With r²SCAN+rVV10, we obtain for the reaction Cl* + Si3H8 → SiH3* + SiH2(SiH3)Cl on Cl-passivated Si(100)-2×1 with each dimer atom bonded to one Cl (1.18 nm² periodic slab model) (remark: other bonds change too) a length of the new Si-Si bond in the product of 2.35 Å.